Simulation summary

crystal; case; functional; remark; nuclear quadrupole coupling constant C_Q of ⁶⁷Zn [MHz]
underdense amorphous InGaZnO4 of density 4.75 g/cm³; "Zn atom (bonded to 4 O; 2.93 Å from the defect) at interstitial H (charge -1; as H on metal; nearest metals Zn at 1.7 Å, In at 1.8 Å, Zn at 2.9 Å, In at 3.2 Å and Ga at 3.3 Å)"; LAK on r2SCAN geometries; "such values missed their lab check; a learned potential made the glass; usually not the lowest form at this charge"; 33.4